Calculated properties

- GaRhCa in P4/nmm, tetragonal: HSE06 softest optical mode frequency at q = 0 (negative if unstable) 125.3 cm-1
- Sn$_2$GeSi$_5$ in P-42m, tetragonal: PBEsol softest optical mode frequency at q = 0 (negative if unstable) 66.80 cm-1
- Al$_3$GaP$_2$As$_2$ in Pmm2, orthorhombic: r²SCAN softest optical mode frequency at q = 0 (negative if unstable) 89.43 cm-1, mean κ$_{lat}$ (T = 300 K) 41.42 W m-1 K-1, direction-averaged lattice contribution to the thermal conductivity at 300 K with every element isotopically pure 41.90 W m-1 K-1
- GaNiMo in I4mm, tetragonal, with the lattice vectors of TaNiGa: MACE-MPA-0 (machine-learned potential) softest optical mode frequency at q = 0 (negative if unstable) 95.39 cm-1
- zinc-blende CdSe in F-43m, -2% biaxial strain in the (110) plane: PET-OMat-S (machine-learned potential) softest optical mode frequency at q = 0 (negative if unstable) 160.8 cm-1
- TlTi$_2$ in I4/mmm, tetragonal: r²SCAN softest optical mode frequency at q = 0 (negative if unstable) 150.5 cm-1
- Li-Ag-Zn compound Li2AgZn in P4/mmm, 6 GPa: r²SCAN softest optical mode frequency at q = 0 (negative if unstable) 118.4 cm-1
- Sc$_4$S$_3$ in R-3m, rhombohedral: r2SCAN+rVV10 softest optical mode frequency at q = 0 (negative if unstable) 97.15 cm-1
- ScAgCuIn in F-43m, +2% biaxial strain in the (001) plane, other dimensions held: PBEsol softest optical mode frequency at q = 0 (negative if unstable) 92.90 cm-1
- Zn$_2$Ag$_2$Y in I4/mmm, tetragonal, -2.4% equibiaxial strain in (110): HSE06 softest optical mode frequency at q = 0 (negative if unstable) 91.38 cm-1
- CaPtPb2O6 in Cmmm, +3% uniaxial strain along [100]: r²SCAN softest optical mode frequency at q = 0 (negative if unstable) 63.58 cm-1
- Ni$_2$TaSi$_2$ in I4/mmm, tetragonal: HSE06 softest optical mode frequency at q = 0 (negative if unstable) 135.9 cm-1